r²SCAN run on Ga2Ag2SeS3 (C2, monoclinic) finished: mass per unit volume = 4.94 g/cm^3, energy relative to the most stable decomposition products = 3 meV per atom, cohesive energy of the solid = 3.46 eV atom⁻¹
r²SCAN run on Ru2CeBa3O9(10-11) surface (P6_3/mmc, hexagonal) finished: γ_surf = 1.09 J/m²
r²SCAN run on Ta3S4 (P63/m) finished: elongation of the crystal's equilibrium form = 1.23, equilibrium morphology flatness = 1, relative area of the most exposed facet family in the Wulff construction = 46 %, ⟨γ⟩_Wulff = 0.88 J/m², formation energy of a 5-nanometer particle = -1.011 eV atom⁻¹, sphericity of the Wulff shape = 0.94
r²SCAN run on Al8GaNi2Y3 (Immm, orthorhombic), nonmagnetic calculation finished: heat of formation = -0.56 eV atom⁻¹
HSE06 run on chalcopyrite SnMgSb2 finished: computed smallest direct band-gap energy E_g,dir = 0.98 eV, bandgap calculated with spin–orbit coupling (SOC) = 0.77 eV, mass per unit volume = 4.63 g/cm^3, energy relative to the most stable decomposition products = 4 meV per atom
vdW-DF-cx run on Ge2As2Se5 (P-3m1, trigonal) finished: atomic volume = 22.2 Å^3/atom
HSE06 run on RuBiO5 (P1, triclinic) finished: computed VBM–CBM gap = 1.13 eV
HSE06 run on AlYTeO6 (P-31c, trigonal) finished: computed smallest direct band-gap energy E_g,dir = 5.76 eV
r²SCAN run on CoCeSi (P4/nmm, tetragonal) finished: heat of formation = -0.65 eV atom⁻¹
r²SCAN run on PtGe15Te8Se8 (P1, triclinic) finished: magnetic moment = 0.00 μB/atom
r2SCAN+rVV10 run on C6H7NBrCl (Pca21) finished: B_0 = 16 GPa
r²SCAN run on InRbTe2(2 1 1) surface (I4/mcm, tetragonal) finished: γ_surf = 0.24 J/m²
HSEsol run on WIn6O12 (R-3, rhombohedral) finished: heat of formation = -1.80 eV atom⁻¹
DD-r2SCANH with spin-orbit coupling run on InCu2BSe4 (I-4, tetragonal) finished: excess of the smallest direct bandgap over the fundamental bandgap at the DD-r2SCANH level = 0.00 eV
r2SCAN+rVV10 run on SnHgSe(0 0 1) surface (Cmme, orthorhombic) finished: γ_surf = 0.31 J/m²
r2SCAN+U run on WFe2O6 (P4_2/mnm, tetragonal) finished: computed smallest direct band-gap energy E_g,dir = 2.34 eV